We ran r2SCAN-D4//ωB97X-D3(BJ) on the vapor-phase elimination of atomic Br from SiFBrI2 to give SiFI2 (remark: not checked against measurements) and found that its BDE at 0 K is 3.70 eV.

When the reaction RuF2(CO)2(g) + e⁻ → RuF2(CO)⁻(g) + CO(g) is calculated with r2SCAN-D4//ωB97X-D3(BJ) (remark: not checked against measurements; a ground state's spin is unsure), the thermochemical onset at 0 K is -1.09 eV.

When the gas-phase reaction Ni(MeCp)2 + H2 → Ni(MeCp)H + MeCpH is calculated with transition-state theory on PBE0-D3(BJ) (remark: not checked against measurements; the saddle lies below the separated products; oxidative addition wasn't searched), the common logarithm of the pseudo-unimolecular rate constant in s⁻¹ at 200 °C with the co-reactant at 100 Pa is -10.9, the common logarithm of the pseudo-unimolecular rate constant in s⁻¹ at 300 °C with the co-reactant at 100 Pa is -8.3 and the common logarithm of the pseudo-unimolecular rate constant in s⁻¹ at 400 °C with the co-reactant at 100 Pa is -6.5.

When the reaction ScCp3* + H* → ScCp2* + CpH* on Al/Sc-terminated Al3Sc(111) is calculated with optB88-vdW//rev-vdW-DF2 (remark: the same calculation in rev-vdW-DF2 missed its lab check; only an estimate, as no saddle converged), the activation energy relative to the separately adsorbed reactants is 1.80 eV.

We ran B2GP-PLYP-D3(BJ)//ωB97X-D3(BJ) on the reaction GeH2(PH3)(g) + e⁻ → GeH(PH3)⁺(g) + H(g) + 2e⁻ (remark: not checked against measurements) and found that its thermochemical onset at 0 K is 9.54 eV.

When oxygen vacancy in amorphous In–Ga–Zn–O (In:Ga:Zn = 3:2:1) (174-atom sample no. 7) is calculated with HISS + transition-state theory with r2SCAN prefactors (remark: a learned potential made the glass; not checked against measurements), the log10(D [cm²/s]) (q = +2, T = 100 °C) is -19.2, the log10(D [cm²/s]) (q = +2, T = 200 °C) is -15.4, the log10(D [cm²/s]) (q = +2, T = 300 °C) is -13.0 and the log10(D [cm²/s]) (q = +2, T = 400 °C) is -11.4.

When perovskite SrTiO3 with 2 Al for Ti and 1 O vacancy in 8 formula units (lowest arrangement found, stress-free, space group Amm2, pseudocubic axes a ≤ b ≤ c, single domain at 0 K and fixed strain) is calculated with DFT-LDA (remark: the same calculation in r2SCAN+rVV10 missed its lab check; functionals disagree over twofold along one direction; the cell is polar, so this may be a frozen ferroelectric's response; omits the quantum motion that keeps real SrTiO3 non-polar), the average static dielectric constant is 129, the static dielectric constant along a is 73.9, the static relative permittivity along the b axis is 73.9 and the static permittivity parallel to the c axis is 239.

When Mg-substituted CaTiO3 perovskite (1 Mg replacing Ti, 1 O vacancy, 8-f.u. cell) (lowest arrangement found, stress-free, space group P1, pseudocubic axes a ≤ b ≤ c) is calculated with GGA-PBEsol (remark: the same calculation in r2SCAN+rVV10 missed its lab check; the cell is polar, so this may be a frozen ferroelectric's response), the frequency of the a-polarised soft phonon is 88 1/cm, the frequency of the b-polarised soft phonon is 83 1/cm, the soft TO mode frequency for E ∥ c is 52 1/cm, the soft-mode share of the a-axis lattice permittivity is 0.12, the soft-mode fraction of the ionic dielectric constant along b is 0.43 and the fraction of the c-axis ionic permittivity due to the soft mode is 0.38.

When interstitial H in zinc-blende SiGe (F-43m) (an ordered alloy, charge -1, atom: Ge with 4 Si at 2.42 to 2.63 Å, 4.2 Å from the defect) is calculated with HSE06 ΔSCF on r2SCAN geometries (remark: such values missed their lab check; one k-point can split like atoms by about 0.3 eV), the Ge 2p XPS chemical shift relative to the defect-free host is -0.77 eV.

We ran DD-RSH-CAM on C on Y's site in YAG (Y3Al5O12) (Ia-3d) (remark: the carriers may be the host's own; a charge may not be stable; the host's gap may be too wide; this method missed its lab check) and found that its E(2−/3−) - E_VBM is 7.31 eV and its E_CBM - E(2−/3−) is 0.78 eV.

When H at the coincidence interface of Cu(111) with bcc Ta(110) (one solute atom per 0.78 nm², matched at 14:10 surface cells, rotated by 10.2°, Ta strained by 3.1% and -2.7%) is calculated with r²SCAN (remark: this method missed its lab check; an idealized interface, with no sites tried inside the Ta; the conductor would break within itself first), the change in Griffith work of interfacial separation per solute atom (Rice-Wang, negative if embrittling), solute on the tantalum fracture surface is -0.68 eV and the ΔW_sep per unit area, solute staying with the Ta slab on separation is -0.14 J/m2.

When the etch reaction PdCl2(s) + TMEDA(g) → PdCl2(TMEDA)(g) (TMEDA = tetramethylethylenediamine) of bulk PdCl2 (Pnnm) is calculated with rev-vdW-DF2//r2SCAN+rVV10 (remark: only r2SCAN+rVV10 has a lab check's verdict), the energy of the overall reaction per atom removed is -0.50 eV.